AgCo in P-6m2; DFT-PBEsol; crystallographic density D_x: 10.06 g/cc; mean NN distance: 2.666 angstrom; unit cell dimension a: 2.666 angstrom; cell parameter along the c axis: 4.473 angstrom; mean bond length between the Ag site and its 12 nearest neighbours: 2.690 angstrom
Cd4HgS5 in P63mc, #186; Stillinger-Weber (force field); K_0: 62 GPa
MoNbSi2 in R-3m, #166; PET-OMat-S (machine-learned potential); formation energy per atom: 0.00 eV atom⁻¹
GeMoSi in I4mm, #107; DFT-PBE; volume: 14.5 Å³ per atom